Calculated properties

* AgVAsO₆ (C2/c, monoclinic): DFT-r2SCAN enthalpy of formation -1.45 eV atom⁻¹